| formula | symmetry | method | absorption cross section per unit volume of a small sphere in water from 400 to 700 nm [μm²/μm³] | absorption cross section per unit volume of a small sphere in water from 700 to 1350 nm [μm²/μm³] |
|---|---|---|---|---|
| TiNbSnC (titanium niobium tin carbide) | P6$_3$mc | r2SCAN meta-GGA | 13 | 6.7 |
| Li$_2$RhSi$_2$ (lithium rhodium silicide) | R-3m | r2SCAN meta-GGA | 16 | 12 |
| intermetallic BaAg$_2$Al$_3$ | C2/m | r2SCAN meta-GGA | 15 | 3.9 |
| intermetallic VFeIrGa | F-43m | r2SCAN meta-GGA | 11 | 3.7 |
| HfCuSi$_2$ (hafnium copper silicide) | P4/nmm | r2SCAN meta-GGA | 13 | 4.8 |
| Sc2HfSe4 | C2/m | r2SCAN meta-GGA | 11 | 10 |
| intermetallic Zr$_5$Mn$_4$Fe | P4/mmm | r2SCAN meta-GGA | 18 | 6.9 |
| Cu6MgS6 | R-3m | r2SCAN meta-GGA | 7.6 | 20 |
| La$_2$FeAgC (lanthanum iron silver carbide) | P4/mmm | r2SCAN meta-GGA | 21 | 7.6 |
| intermetallic LaPd$_2$ZnAl | P4/nmm | r2SCAN meta-GGA | 28 | 5.1 |
| intermetallic YIrSn$_3$ | I4mm | r2SCAN meta-GGA | 12 | 3.6 |
| LaAgBiO (lanthanum silver bismuth oxide) | P4/nmm | r2SCAN meta-GGA | 8.1 | 19 |
| intermetallic PdAu$_2$Bi | P4/mmm | r2SCAN meta-GGA | 14 | 4.3 |
| intermetallic Ca$_4$RhCuZn$_2$ | P-6m2 | r2SCAN+rVV10 | 38 | 8.0 |
| C1 Hf6 N1 | P-31c | r2SCAN meta-GGA | 16 | 5.8 |
| intermetallic Ca$_4$InSn$_3$ | Pmm2 | r2SCAN meta-GGA | 13 | 5.4 |